Computed values

[r²SCAN+rVV10] Cl9Cs3Hg2Mn (P-3m1, #164): largest atomic moment = 4.36 μB, magnetisation = 0.00 T, lead of parallel spins over the best other order = -20 meV per magnetic atom
[r²SCAN] VPd15B8 (Cm): largest atomic moment = 1.78 μB, magnetisation = 0.10 T, size of the spin polarisation at Fermi level = 8 %, lead of parallel spins over the best other order = 11 meV per magnetic atom
[r²SCAN] Cu2Gd2Tl (Cmmm, #65): largest atomic moment = 7.18 μB, magnetisation = 1.61 T, size of the spin polarisation at Fermi level = 20 %, lead of parallel spins over the best other order = 5 meV per magnetic atom
[r²SCAN] Fe3SiW2 (P63/mmc, #194): largest atomic moment = 2.45 μB, magnetisation = 1.13 T, size of the spin polarisation at Fermi level = 11 %, lead of parallel spins over the best other order = 16 meV per magnetic atom
[r²SCAN] IrThY2 (Pnma, #62) (remark: the magnetic order is undecided): largest atomic moment = 0.05 μB, magnetisation = 0.05 T, size of the spin polarisation at Fermi level = 11 %
[r²SCAN+U] Co3In2O8 (C2/m, #12): largest atomic moment = 0.23 μB, magnetisation = 0.09 T, size of the spin polarisation at Fermi level = 100 %, lead of parallel spins over the best other order = 50 meV per magnetic atom
[r²SCAN] RhSc2Y (Pnma, #62): largest atomic moment = 0.08 μB, magnetisation = 0.07 T, size of the spin polarisation at Fermi level = 11 %
[r²SCAN] Ir6MnRe (P4/mmm, #123): largest atomic moment = 3.68 μB, magnetisation = 0.00 T, size of the spin polarisation at Fermi level = 0.00 %, lead of parallel spins over the best other order = -27 meV per magnetic atom
[r²SCAN] Ti3Mn2Rh (P-3m1): largest atomic moment = 0.99 μB, magnetisation = 0.08 T, size of the spin polarisation at Fermi level = 52 %, lead of parallel spins over the best other order = 27 meV per magnetic atom
[r²SCAN] Ni8V (I4/mmm, #139): largest atomic moment = 0.50 μB, magnetisation = 0.35 T, size of the spin polarisation at Fermi level = 64 %
[r²SCAN] Au4Mn (I4/m, #87): largest atomic moment = 4.29 μB, magnetisation = 0.60 T, size of the spin polarisation at Fermi level = 6 %, lead of parallel spins over the best other order = 55 meV per magnetic atom [measured: ordered moment 4.15 μB (for Mn), saturation moment per atom 0.83 μB (Ni4Mo type, extrapolated to 0 K)]
[r²SCAN] LiTiO2 (I41/amd): largest atomic moment = 0.29 μB, magnetisation = 0.00 T, size of the spin polarisation at Fermi level = 0.00 %, lead of parallel spins over the best other order = -5 meV per magnetic atom
[r²SCAN] B5H2K3O13P (P2/c, #13) (remark: the magnetic order is undecided): largest atomic moment = 0.24 μB, magnetisation = 0.04 T, size of the spin polarisation at Fermi level = 100 %, lead of parallel spins over the best other order = 0.0 meV per magnetic atom
[r²SCAN] Co4Fe5 (I4/mmm, #139): largest atomic moment = 3.03 μB, magnetisation = 2.44 T, size of the spin polarisation at Fermi level = 40 %, lead of parallel spins over the best other order = 208 meV per magnetic atom
[r²SCAN+U] O30PbV12 (P1, #1): largest atomic moment = 0.60 μB, magnetisation = 0.00 T, lead of parallel spins over the best other order = -1 meV per magnetic atom
[r²SCAN] Fe4Al3Si (P4/mmm): largest atomic moment = 2.57 μB, magnetisation = 0.00 T, size of the spin polarisation at Fermi level = 0.00 %, lead of parallel spins over the best other order = -27 meV per magnetic atom
[r²SCAN+rVV10] Cu4MnSe4 (I-42m): largest atomic moment = 3.76 μB, magnetisation = 0.22 T, size of the spin polarisation at Fermi level = 47 %, lead of parallel spins over the best other order = 21 meV per magnetic atom
[r²SCAN] C2Mn3 (R-3c, #167): largest atomic moment = 2.22 μB, magnetisation = 1.65 T, size of the spin polarisation at Fermi level = 28 %, lead of parallel spins over the best other order = 78 meV per magnetic atom
[r²SCAN+U] NiO3Pb (R3c, #161): largest atomic moment = 1.67 μB, magnetisation = 0.00 T, lead of parallel spins over the best other order = -45 meV per magnetic atom
[r²SCAN] N32RuSi15 (R-3, #148): largest atomic moment = 1.10 μB, magnetisation = 0.00 T, lead of parallel spins over the best other order = -2 meV per magnetic atom
[r²SCAN+rVV10] Th2OsSi2 (C2/m) (remark: the magnetic order is undecided): largest atomic moment = 0.10 μB, magnetisation = 0.04 T, size of the spin polarisation at Fermi level = 8 %
[r²SCAN+rVV10] Cd2MnO4 (Pbam, #55): largest atomic moment = 2.56 μB, magnetisation = 0.00 T, lead of parallel spins over the best other order = -2 meV per magnetic atom
[r²SCAN] O12Sr3V5 (Ia-3d, #230): largest atomic moment = 1.80 μB, magnetisation = 0.32 T, lead of parallel spins over the best other order = 22 meV per magnetic atom
[r²SCAN] RuS8Ta3 (Imm2, #44): largest atomic moment = 0.29 μB, magnetisation = 0.00 T, size of the spin polarisation at Fermi level = 0.00 %, lead of parallel spins over the best other order = -33 meV per magnetic atom